DFT results

Crystal & Space group & Case & Method & Remark & Result \\
\hline
reaction Co(iPr-amd)2* → Co(CH3CH(CH3)NC(CH3)NC(CH3)CH3)(iPr-amd)* + H* on Co/Si-terminated CoSi(100) precovered with 1.9 N(CH3)2 per nm² & - & 1.56 nm² cell, iPr-amd: N,N'-diisopropylacetamidinate & harmonic transition-state theory on r2SCAN+rVV10//rev-vdW-DF2 & the same calculation in rev-vdW-DF2 missed its lab check on clean surfaces' barriers; the energy of spin polarization is rev-vdW-DF2's; close to its periodic image, so may depend on the cell's size; the barrier may be far too high, as the path may not begin at the reactant's lowest pose; the slab's lower magnetic state isn't used; may be too fast, as any rise to the separated fragments isn't counted; may be off by tenths of an eV, from the treatment of spin; may be bound too weakly, as this method favours another spin & log10(k_f/s⁻¹) at 200 °C -6.5; log10(k_f/s⁻¹) at 300 °C -3.1; log10(k_f/s⁻¹) at 400 °C -0.7 \\
decomposition of surface-bound HCOOH to surface-bound COOH and H on Ru(0001) with 4.9 coadsorbed C2H5 per nm² & - & 1.02 nm² cell & RPBE//rev-vdW-DF2 & the layer has a lower arrangement that the search missed; the search may have missed a lower arrangement of the layer; the barrier may be far too high, as the top wasn't joined to the reactant; no saddle, as the path falls straight to the products; the reactant is unbound in this method, so this means little & activation energy along the proposed path, from the adsorbed reactant 0.54 eV \\
gas-phase ligand exchange between GeCl4 and GeH4 to form GeHCl3 and GeH3Cl & - & - & transition-state theory with Eckart tunneling on PBE0-D3(BJ)//ωB97X-D3(BJ) & not checked against measurements & base-10 logarithm of the limiting high-pressure rate constant k_∞ in cm³ molecule⁻¹ s⁻¹ at 100 °C -36.5; base-10 logarithm of the limiting high-pressure rate constant k_∞ in cm³ molecule⁻¹ s⁻¹ at 200 °C -31.5; base-10 logarithm of the limiting high-pressure rate constant k_∞ in cm³ molecule⁻¹ s⁻¹ at 300 °C -28.2; base-10 logarithm of the limiting high-pressure rate constant k_∞ in cm³ molecule⁻¹ s⁻¹ at 400 °C -25.9 \\
reaction HfCp2* + H* → Hf(Cp)* + CpH* on Si-terminated HfSi(210) (axes b < c < a) & - & - & rev-vdW-DF2 & the saddle is only one stage's, and another may be higher; a lower path, on which other bonds change too, may exist; DFT didn't follow the whole path & Hf–C distance in the transition state, breaking bond 2.70 Å; transition-state C–H distance for the bond being formed 1.11 Å; absolute value of the transition-state imaginary frequency, frozen slab 84 1/cm; transition-state net Bader charge of the adsorbate 0.22 e; E_ZPE(TS) − E_ZPE(IS) 0.03 eV \\
zircon-type HfSiO4 & - & La_Hf–H_i complex, charge -1, spin 1/2, about C1 symmetry, nucleus: O with 1 Si at 1.63 Å, 1 Hf at 2.11 Å and 1 La at 2.50 Å, 1.91 Å from the atom with the most spin & DD-PBE0 on HSE06 geometries & this charge is never the stable one & isotropic part of the ¹⁷O hyperfine tensor -58.7 MHz; A_dip(¹⁷O) (A∥ = A_iso + 2A_dip) -27.0 MHz; e²qQ/h for ¹⁷O -3.56 MHz; net spin within the atom's Voronoi cell 0.151 electrons \\
alpha-Al2O3 & R-3c & As on O's site, neutral, 1 unpaired electron, averaged over directions & PBEsol (partly with r2SCAN force constants) + T-matrix and Boltzmann transport & the same calculation in r2SCAN missed its lab check; leaves out scattering by the defect's spin or reorientation & defect density required to reduce the lattice thermal conductivity by 10% at 300 K 1.6e+19 cm^-3; defect density required to reduce the lattice thermal conductivity by 50% at 300 K 2.6e+20 cm^-3 \\
Ti/Mo(110) (single adatom, 1.5% biaxial compression) & - & - & transition-state theory on PBEsol with r2SCAN+rVV10's prefactor & not checked against measurements & single-path hopping rate in the most favourable direction at 25 °C 2.3e+07 s⁻¹; single-path hopping rate in the most favourable direction at 100 °C 2.4e+08 s⁻¹; single-path hopping rate in the most favourable direction at 250 °C 3.7e+09 s⁻¹; single-path hopping rate in the most favourable direction at 400 °C 1.7e+10 s⁻¹ \\
rock-salt MgO & - & N_O–H_i complex, charge -1, spin 1/2, about Cs symmetry, nucleus: N with 6 Mg at 2.03 to 2.06 Å, part of the defect, 3.43 Å from the atom with the most spin & PBEsol on HSE06 geometries & this charge is never the stable one & ¹⁴N isotropic hyperfine coupling constant -0.14 MHz; nitrogen-14 anisotropic hyperfine parameter (A∥ − a)/2 0.08 MHz; ¹⁴N NQCC -0.04 MHz; net spin within the atom's Voronoi cell -0.001 electrons \\